{"formula": "Ga1 O6 Sc1 Zn3", "sg": "R3m, rhombohedral", "xc": "MACE-MPA-0 (machine-learned potential)", "remark": "without LO-TO splitting", "highest-frequency Γ mode without LO–TO splitting [1/cm]": 598}
{"formula": "HgZn3S2Te2", "sg": "R3m", "xc": "r²SCAN", "remark": "without LO-TO splitting", "highest-frequency Γ mode without LO–TO splitting [1/cm]": 326}